crystal, symmetry, theory, r2SCAN phonon thermal conductivity in the a direction at room temperature from Boltzmann transport theory [W/m-K], "lattice thermal conductivity along the b axis at room temperature (BTE, r2SCAN) [W/m-K]", "lattice thermal conductivity along the c axis at room temperature (BTE, r2SCAN) [W/m-K]", "phonon mean free path at 50% cumulative lattice thermal conductivity at room temperature (BTE, r2SCAN) [nm]", "isotope-pure κph at room temperature, averaged over directions (BTE, r2SCAN) [W/m-K]", fractional four-phonon contribution to the inverse lifetime of heat-carrying phonons at room temperature from Boltzmann transport theory at the r2SCAN level [%]
Mg₂PN₃, Cmc2₁, r2SCAN+rVV10, 22.89, 29.30, 32.26, 111.3, 28.86, 5.9
orthorhombic Zr₃N₄, -, r²SCAN, 3.04, 8.07, 4.03, 11.7, 5.13, 7.3